Calculated properties

- initially clean Au(100) after adsorption of 5.9 Cl atoms per nm², reaction HCl(g) → Cl(surface) + 1/2 H2(g), lateral cell area of 1.34 nm²: rev-vdW-DF2//r2SCAN+rVV10 (remark: r2SCAN+rVV10 missed its lab check) cumulative average reaction energy up to this coverage, starting from zero -0.37 eV
- clean Cu(111) surface, C atom (bonded to 3 H and As; one of 3 alike) of intact adsorbed AsMe3, areal coverage of 1.14 per square nanometer: r2SCAN ΔSCF on r2SCAN+rVV10 geometries (remark: not checked against measurements; the hole is probably overscreened in this small cell) core-level C 1s binding-energy shift (relative to C bonded to 3 H and As in gaseous AsMe3, after adding the adsorbate-free surface's work function) -0.49 eV, final-state (screening) part of the C 1s shift (relative to C bonded to 3 H and As in gaseous AsMe3, after adding the adsorbate-free surface's work function) -2.05 eV
- amorphous SiO2 on amorphous InGaZnO4, O atom (bonded to 1 Si at 1.68 Å and 2 In at 2.11 to 2.29 Å; 2.8 Å from the defect's centre; 0.3 Å into the amorphous SiO2 from the interface) at an O vacancy with added Cl (charge +1; 1.5 Å into the amorphous InGaZnO4 from the interface) in a stack: DFT-HSE06 (remark: one small model of the interface) O IAO charge (ground state) -0.87 e
- F⁻-induced rupture of the Si-O linkage in the Si(CF$_{3}$)(OH)$_{2}$-OSiH$_{3}$ cluster (a model of a low-k film or a silane monolayer) in aqueous solution, extra explicit waters: 3, etchant: 1 M, mechanism: associative: r2SCAN-D4/SMD//B3LYP-D4 (remark: this method missed its lab check) free energy of the pre-reaction complex with respect to the isolated reactants at 25 °C -6.1 kJ/mol, Gibbs energy of activation Δ‡G for TS1 measured from the isolated reactants (formation of the Si-F bond, 25 °C) 11.8 kJ/mol, Gibbs free energy change for forming the intermediate adduct from the separated reactants at 25 °C -24.0 kJ/mol, Gibbs energy of the Si–O cleavage transition state (TS2) at 25 °C measured from the reactants at infinite separation 42.8 kJ/mol, Gibbs free energy of the product complex relative to the separated reactants at 25 °C -11.5 kJ/mol